Formula & Space group & experiment & Functional & Remark & Result \\
\hline
gallium rhodium fluoride GaRhF$_6$ & R$\bar{3}$ & - & r2SCAN & - & electronic dielectric constant 2.93; ionic contribution to the dielectric constant 2.60; refractive index n 1.71; optical birefringence 0.044; sub-bandgap reflectance 0.069; electronic dipole polarizability 8.68 Å³ per formula unit \\
strontium manganese titanium oxide Sr$_2$MnTiO$_6$ & Fm$\bar{3}$m & - & HSE06 & - & electronic dielectric constant 5.79; refractive index n 2.41; optical birefringence 0.000; sub-bandgap reflectance 0.170; electronic dipole polarizability 16.8 Å³ per formula unit \\
aluminum vanadium oxide AlVO$_3$ & P2$_1$/m & - & r2SCAN+U and HSE06 & - & electronic dielectric constant 3.59; ionic contribution to the dielectric constant 4.76; refractive index n 1.89; optical birefringence 0.191; sub-bandgap reflectance 0.095; electronic dipole polarizability 5.97 Å³ per formula unit \\
cubic BaO$_3$Ti & - & refractive index 2.4 (cubic perovskite, single crystal, paraelectric phase); BaO3Ti (P4mm): electronic permittivity 5.8 (from n squared), size of the birefringence 0.064 (single crystal, at 600 nm) & r2SCAN & has imaginary modes & electronic dielectric constant 6.04; refractive index n 2.46; optical birefringence 0.000; sub-bandgap reflectance 0.178; electronic dipole polarizability 9.54 Å³ per formula unit; maximum polar LO phonon wavenumber 661 cm⁻¹ \\
CaTi3(BO3)4 & C2 & - & HSE06 & - & electronic dielectric constant 3.77; refractive index n 1.94; optical birefringence 0.057; sub-bandgap reflectance 0.102; electronic dipole polarizability 23.5 Å³ per formula unit \\
LiMo$_2$O$_8$Sb & C2/c & - & r2SCAN & - & electronic dielectric constant 4.95; ionic contribution to the dielectric constant 12.5; refractive index n 2.23; optical birefringence 0.158; sub-bandgap reflectance 0.144; electronic dipole polarizability 19.9 Å³ per formula unit \\
Na5Sm4Si4O16F & I-4 & - & r2SCAN & - & electronic dielectric constant 2.99; ionic contribution to the dielectric constant 8.80; refractive index n 1.73; optical birefringence 0.012; sub-bandgap reflectance 0.071; electronic dipole polarizability 36.0 Å³ per formula unit \\
Cs$_2$MnO$_7$P$_2$ & Pnma & - & HSE06 & - & electronic dielectric constant 2.43; refractive index n 1.56; optical birefringence 0.015; sub-bandgap reflectance 0.048; electronic dipole polarizability 16.9 Å³ per formula unit \\
Sr2FeRuO6 & C2/m & - & r2SCAN+U and HSE06 & - & electronic dielectric constant 6.28; ionic contribution to the dielectric constant 28.8; refractive index n 2.51; optical birefringence 0.008; sub-bandgap reflectance 0.185; electronic dipole polarizability 18.4 Å³ per formula unit \\
copper indium tin selenide CuInSnSe$_4$ & I$\bar{4}$ & - & r2SCAN and r2SCAN+rVV10 & - & electronic dielectric constant 9.21; ionic contribution to the dielectric constant 2.72; refractive index n 3.03; optical birefringence 0.037; sub-bandgap reflectance 0.254; electronic dipole polarizability 32.2 Å³ per formula unit \\
BaTeS3 & Pna21 & - & HSE06 & - & electronic dielectric constant 6.13; refractive index n 2.48; optical birefringence 0.105; sub-bandgap reflectance 0.180; electronic dipole polarizability 21.5 Å³ per formula unit \\
copper zinc cobalt fluoride CuZnCoF$_6$ & C2/c & - & HSE06 & - & electronic dielectric constant 2.45; refractive index n 1.56; optical birefringence 0.044; sub-bandgap reflectance 0.048; electronic dipole polarizability 7.97 Å³ per formula unit \\
niobium molybdenum oxide Nb$_2$MoO$_6$ & P2/c & - & r2SCAN+U and PBEsol+U & - & electronic dielectric constant 12.7; ionic contribution to the dielectric constant 20.4; refractive index n 3.57; optical birefringence 2.333; sub-bandgap reflectance 0.316; electronic dipole polarizability 20.4 Å³ per formula unit \\
Ag2Sc2TiS6 & P-31m & - & HSE06 & - & electronic dielectric constant 9.08; refractive index n 3.01; optical birefringence 0.214; sub-bandgap reflectance 0.252; electronic dipole polarizability 37.6 Å³ per formula unit \\
Mn3Cr3O8 & C2/m & - & r2SCAN+U and HSE06 & - & electronic dielectric constant 4.65; ionic contribution to the dielectric constant 5.25; refractive index n 2.16; optical birefringence 0.089; sub-bandgap reflectance 0.134; electronic dipole polarizability 19.9 Å³ per formula unit \\
gallium aluminum telluride GaAl$_2$Te$_3$ & C2/m & - & HSE06 & - & electronic dielectric constant 7.32; refractive index n 2.71; optical birefringence 0.350; sub-bandgap reflectance 0.212; electronic dipole polarizability 30.3 Å³ per formula unit \\
CNNaS & Pnma & - & HSE06 & - & electronic dielectric constant 2.63; refractive index n 1.62; optical birefringence 0.242; sub-bandgap reflectance 0.056; electronic dipole polarizability 6.33 Å³ per formula unit \\
zinc cobalt oxide Zn$_2$Co$_3$O$_8$ & P6$_3$mc & - & r2SCAN+U and HSE06 & - & electronic dielectric constant 7.20; ionic contribution to the dielectric constant 5.80; refractive index n 2.68; optical birefringence 0.712; sub-bandgap reflectance 0.209; electronic dipole polarizability 20.5 Å³ per formula unit \\
Sr2BiIrO6 & R-3 & - & PBEsol+U & - & electronic dielectric constant 19.5; ionic contribution to the dielectric constant 33.0; refractive index n 4.42; optical birefringence 0.455; sub-bandgap reflectance 0.398; electronic dipole polarizability 29.0 Å³ per formula unit \\
Sb2Te2O7 & C2/m & - & HSE06 & - & electronic dielectric constant 4.55; refractive index n 2.13; optical birefringence 0.363; sub-bandgap reflectance 0.131; electronic dipole polarizability 22.6 Å³ per formula unit \\
thorium rhodium antimonide ThRhSb & F$\bar{4}$3m & - & r2SCAN and r2SCAN+rVV10 & - & electronic dielectric constant 18.0; ionic contribution to the dielectric constant 7.28; refractive index n 4.24; optical birefringence 0.000; sub-bandgap reflectance 0.382; electronic dipole polarizability 15.1 Å³ per formula unit \\
CoNPSr$_2$ & P2$_1$/m & - & HSE06 & - & electronic dielectric constant 8.15; refractive index n 2.85; optical birefringence 1.030; sub-bandgap reflectance 0.231; electronic dipole polarizability 17.7 Å³ per formula unit \\
strontium vanadium oxide Sr$_2$V$_3$O$_9$ & P2$_1$/c & - & r2SCAN+U and HSE06 & - & electronic dielectric constant 3.86; ionic contribution to the dielectric constant 9.53; refractive index n 1.96; optical birefringence 0.042; sub-bandgap reflectance 0.106; electronic dipole polarizability 21.6 Å³ per formula unit \\
F$_4$SbTl & P2$_1$/c & - & HSE06 & - & electronic dielectric constant 2.94; refractive index n 1.72; optical birefringence 0.069; sub-bandgap reflectance 0.069; electronic dipole polarizability 10.0 Å³ per formula unit \\